Computed values

r2SCAN on HSE06 geometries gives Mo incorporated on the Si sublattice in 4H-silicon carbide (P6_3mc) (4H polytype, charge -1, spin 3/2, on the quasi-cubic site of Si, about Cs symmetry, nucleus: Si with 4 C at 1.85 to 1.91 Å, 3.16 Å from the atom with the most spin, mean of 2 alike) a net unpaired spin inside the atomic Voronoi polyhedron of 0.034 electrons. DD-PBE0 on HSE06 geometries gives Sc incorporated on the Hf sublattice adjacent to F incorporated on the O sublattice in monoclinic hafnium oxide (charge +1, spin 1/2, on the O site with 3 Hf at a mean 2.08 Å, about C1 symmetry, nucleus: Sc with 6 O at 2.09 to 2.21 Å and 1 F at 2.19 Å, part of the defect, 2.16 Å from the atom with the most spin) a net unpaired spin inside the atomic Voronoi polyhedron of -0.006 electrons. DD-PBE0 on HSE06 geometries predicts that Os incorporated on the Zr sublattice in monoclinic zirconia (P2_1/c) (charge 0, spin 1, about C1 symmetry, nucleus: Zr with 7 O at 2.06 to 2.33 Å, 3.36 Å from the atom with the most spin) has a net unpaired spin inside the atomic Voronoi polyhedron of 0.002 electrons. PBEsol on HSE06 geometries predicts that vanadium in an interstitial position adjacent to a substitutional Au impurity in silicon (Si) (charge +1, spin 1/2, about C2v symmetry, nucleus: Si with 4 Si at 2.36 to 2.37 Å, 4.73 Å from the atom with the most spin, mean of 2 alike) (remark: the ground state is unsure; may be spin-contaminated) has a net unpaired spin inside the atomic Voronoi polyhedron of -0.021 electrons.